Neutral Vac<sub>Si</sub> (site 2 of 5) in SnSi<sub>5</sub>Ge<sub>6</sub> (Pm) (calculated in a cell of 24 atoms) was studied in revPBE, where its calculated gap between the highest occupied and lowest unoccupied levels equals 0.000 eV.
Within GGA-PBE, Ba2SrPbO (P4/mmm) (under +3.6% of biaxial strain in the (001) plane) is found to have a calculated gap between the highest occupied and lowest unoccupied levels of 0.000 eV.
Within r²SCAN, neutral Vac<sub>In</sub> (next to 1 As and 3 Sb) in In<sub>4</sub>GaAs<sub>2</sub>Sb<sub>3</sub> (Cm) (calculated in a cell of 30 atoms) (remark: doubtful: the moment doesn't fit the electron count, so bands are partly filled on this k-mesh) is found to have a calculated gap between the highest occupied and lowest unoccupied levels of 0.000 eV.
Within GGA-PBEsol, Pb<sub>In</sub> (site 2 of 2) in In<sub>2</sub>Ga<sub>3</sub>As<sub>5</sub> (Cm) (substitution level 1/6) is found to have a calculated gap between the highest occupied and lowest unoccupied levels of 0.000 eV.
Ge<sub>Sb</sub> (site 3 of 5) in Ga<sub>3</sub>Al<sub>3</sub>AsSb<sub>5</sub> (P1) (substitution level 1/10) was studied in DFT-LDA, where its calculated gap between the highest occupied and lowest unoccupied levels equals 0.000 eV.
A neutral native N interstitial (N_i) in monoclinic InGaAl2N4 (Pm) (32-atom simulation cell) was studied in HSE06@PBE, where its calculated gap between the highest occupied and lowest unoccupied levels equals 1.745 eV, its net spin magnetization integrated over the cell equals 1 μ_B and its maximum atom-resolved spin moment equals 0.237 μ_B.
Within PBE0, neutral As<sub>i</sub> in wurtzite aluminium arsenide (P6<sub>3</sub>mc) (calculated in a cell of 48 atoms) is found to have a calculated gap between the highest occupied and lowest unoccupied levels of 1.488 eV, a net spin magnetization integrated over the cell of 1 μ_B and a maximum atom-resolved spin moment of 0.166 μ_B.
O<sub>N</sub> (site 1 of 4) in InGa<sub>3</sub>N<sub>4</sub> (P3m1) (25% O substitution) was studied in WC, where its calculated gap between the highest occupied and lowest unoccupied levels equals 0.000 eV.